{"compound": "α-quartz silica", "space_group": "P3₂21", "system": "arsenic–nitrogen defect pair (As_Si–N_O), charge +1, spin 1/2, about C1 symmetry, nucleus: O with 2 Si at 1.60 to 1.62 Å, 2.67 Å from the atom with the most spin", "method": "HSE06", "integrated p spin density inside the atomic PAW sphere [electrons]": 0.037}